DFT results

compound, space group, system, theory, remark, result
TaPd2Ni, "I4/mmm, #139", -, EAM (force field), doubtful: it relaxed to a cell whose proportions differ from the given one's by over 8%, arithmetic mean of the Voigt and Reuss shear moduli 35.98 GPa; Hill Young's modulus EH 102.2 GPa; single-crystal elastic constant C11 258.0 GPa; single-crystal elastic constant C12 254.0 GPa; single-crystal elastic constant C13 165.2 GPa; single-crystal elastic constant C33 252.4 GPa
ordered Ta0.5Nb0.5Co2, "Pmma, #51", (2+2) SL, SevenNet-0 (machine-learned potential), -, "arithmetic mean of the Voigt and Reuss shear moduli 55.11 GPa; Hill Young's modulus EH 151.8 GPa; νH 0.377; longitudinal sound speed in the polycrystalline material 5.024 km s⁻¹; speed of sound (shear waves, polycrystal) 2.233 km s⁻¹; θD from the mean sound velocity 321.0 K"
RbKH2S2O6, "P-1, #2", (2+2) SL, MACE-MPA-0+D3(BJ) (machine-learned potential), -, "arithmetic mean of the Voigt and Reuss shear moduli 12.01 GPa; Hill Young's modulus EH 30.29 GPa; νH 0.261; longitudinal sound speed in the polycrystalline material 3.722 km s⁻¹; speed of sound (shear waves, polycrystal) 2.117 km s⁻¹; θD from the mean sound velocity 285.4 K"
CaAuZn, Pnma, -, SevenNet-l3i5 (machine-learned potential), -, "arithmetic mean of the Voigt and Reuss shear moduli 13.26 GPa; Hill Young's modulus EH 36.80 GPa; highest phonon frequency at q = 0 for the cell used in the calculation 170.4 cm-1; νH 0.388; longitudinal sound speed in the polycrystalline material 3.070 km s⁻¹; speed of sound (shear waves, polycrystal) 1.316 km s⁻¹"
LiTlBr4, C2/m, -, rev-vdW-DF2, -, arithmetic mean of the Voigt and Reuss shear moduli 8.63 GPa; Hill Young's modulus EH 22.10 GPa; highest phonon frequency at q = 0 for the cell used in the calculation 263.7 cm-1; νH 0.281
B2 MoW, Pm-3m, 1 + 1 superlattice, EAM (force field), -, "arithmetic mean of the Voigt and Reuss shear moduli 137.4 GPa; Hill Young's modulus EH 356.9 GPa; νH 0.299; longitudinal sound speed in the polycrystalline material 5.723 km s⁻¹; speed of sound (shear waves, polycrystal) 3.067 km s⁻¹; θD from the mean sound velocity 405.5 K"
ScAgCuGa, "F-43m, #216", -, PET-MAD-S 1.6 (machine-learned potential), -, arithmetic mean of the Voigt and Reuss shear moduli 31.63 GPa; Hill Young's modulus EH 85.64 GPa; single-crystal elastic constant C11 119.5 GPa; single-crystal elastic constant C12 86.71 GPa; single-crystal elastic constant C44 49.06 GPa; highest phonon frequency at q = 0 for the cell used in the calculation 233.2 cm-1
TaTiCo6, "P4/nmm, #129", (2+2) SL, EAM (force field), -, "arithmetic mean of the Voigt and Reuss shear moduli 66.27 GPa; Hill Young's modulus EH 177.7 GPa; νH 0.341; longitudinal sound speed in the polycrystalline material 5.320 km s⁻¹; speed of sound (shear waves, polycrystal) 2.616 km s⁻¹; θD from the mean sound velocity 377.0 K"